DFT results

RbLaF<sub>4</sub> (Pnma)
functional: DFT (r2SCAN)
absolute value of the nuclear quadrupole coupling constant of lanthanum: 24.3 MHz
highest ν<sub>NQR</sub>(La): 5.18 MHz

CaTiIr<sub>2</sub>Si (I-4m2)
functional: DFT (r2SCAN)
E<sub>form</sub>: -0.86 eV atom⁻¹